ordered AlSe$_{0.75}$S$_{0.25}$ [P3m1, no. 156], neutral point defect $\mathrm{v_{Al}}$ (site 3 of 4), 32-atom cell, chemical potentials of the pure elements
functional: SevenNet-l3i5+D3(BJ) (machine-learned potential)
formation energy: 2.34 eV

barium platinum gold arsenide (Ba$_2$PtAuAs$_2$) [P-6m2, no. 187], (11-20) face, 8.9 Å slab
functional: DFT-r2SCAN
work function φ: 3.41 eV